First-principles data

A sheet of BiSF was studied in WC (remark: doubtful), where its ionization energy equals 7.00 eV.
a (110)-oriented Al<sub>2</sub>CO surface (I-42d) (6.2 Å thick film) was studied in PBEsol, where its ionization energy equals 5.35 eV.
Within HSE06, a (100)-oriented Ba<sub>2</sub>MgBi<sub>2</sub> surface (Cmc2<sub>1</sub>) (7.5 Å thick film) is found to have an ionization energy of 3.59 eV.
Within r2SCAN, a (100)-oriented CsGaH<sub>4</sub> surface (Pnma) (14.8 Å thick film) is found to have an ionization energy of 6.27 eV.